Calculated properties

amorphous SiO2 with 1.4 free OH per nm², etch step (*O)3SiF + H2O(g) → (*O)2SiF(OH) + *OH (H2O breaking the Si-O back bond), at the Si that starts bonded to F at 1.58, O at 1.62, O at 1.64 and O at 1.66 Å, whose 1.66 Å bond breaks, 1.45 nm² cell
functional: transition-state theory on HSE06-D3(BJ)//r2SCAN+rVV10 with a ωB97M-V cluster correction
remark: r2SCAN+rVV10 missed its lab check on barriers; a higher saddle may lie on the way; one patch of a glass that a learned potential made; one site of one small amorphous model; the surface is metastable, as it has a lower form
log10 of the rate of crossing the barrier in s⁻¹ (from the gas at 1 Torr, per free site, 250 °C): 0.9
log10 of the rate of crossing the barrier in s⁻¹ (from the gas at 1 Torr, per free site, 600 °C): 1.3
log10 of the rate constant of crossing the barrier in s⁻¹ (from the adsorbed state, 25 °C): -0.1
log10 of the rate constant of crossing the barrier in s⁻¹ (from the adsorbed state, 250 °C): 5.0
log10 of the rate constant of crossing the barrier in s⁻¹ (from the adsorbed state, 600 °C): 7.6